First-principles data

NbV2In in P4/mmm, No. 123 by RPA@r²SCAN → energy of mixing from Nb3In and V3In in the P4/mmm structure 8.414 meV/atom